First-principles data

Crystal  Case  Method  Remark  Result
gas-phase reaction Ru(chd)(CO)3 → Ru(chd)(CO)2 + CO  chd: 1,3-cyclohexadiene  PBE0-D3(BJ)  this method missed its lab check  bond dissociation enthalpy at 298 K 177.6 kJ/mol; reaction entropy ΔSr (298 K, 1 bar) 162 J/(mol K)
adsorbate-free Ir (111) facet  surface Ir atom (bonded to 9 Ir, and to F of the adsorbate; level with the adsorbate-free surface's top heavy atom; one of 3 alike) beside reacted SF6 (split into F3S (on Ir) and 3 × F (on Ir)), coverage 0.98 per nm²  PBEsol ΔSCF on r²SCAN+rVV10 geometries  its lab check passed, but had no case like this; other products may be lower  binding energy Eb of the iridium 4f7/2 level with respect to the Fermi energy after calibration to one experimental line 60.89 eV; Ir 4f7/2 binding energy shift relative to the substrate peak 0.08 eV
the gas-phase dissociative electron attachment e⁻ + SiMe(NEt2) → SiMe⁻ + NEt2  -  ωB97M-V//ωB97X-D3(BJ)  not checked against measurements  thermodynamic threshold (T = 0 K) 3.31 eV
aqueous cleavage of the Si-C bond of Si(OH)3-C2H5 (a cluster model of a low-k film, as made or after a plasma) by HF  3 further explicit waters, etchant at 1 mol/L, associative path  PBE0-D3(BJ)/SMD//B3LYP-D4  this method missed its lab check  Gibbs free energy of the reactant complex relative to the separated reactants at 25 °C 17.7 kJ/mol; Gibbs free energy of the first transition state (Si-F bond formation and H transfer) relative to the separated reactants at 25 °C 76.8 kJ/mol; ΔGIM relative to the sum of the isolated reactants (adduct intermediate, T = 25 °C) 65.3 kJ/mol; ΔG(isolated reactants → transition state 2) for Si–C cleavage accompanied by H transfer at 25 °C 161.2 kJ/mol; G_rel of the product complex (25 °C, reference: infinitely separated reactants) -93.4 kJ/mol